Computed values

Q: What does DFT-HSE06 give for interstitial O near the interface of amorphous HfO2 on amorphous In2O3 (2.9 Å into the amorphous In2O3 from interface 2, bonded to 1 Hf + 2 In at charge +1, bonded to 4 In at charge -2) (remark: one site in one model; shallow levels aren't counted; a stable charge may be missing; the defect moves or rebonds away from this site; a charge may be bound only by the small cell)?
A: The equilibrium charge state for E_F = E_VBM of a-In2O3 is 1 e and the most stable charge state when E_F lies at the CBM of a-In2O3 is 0.00 e.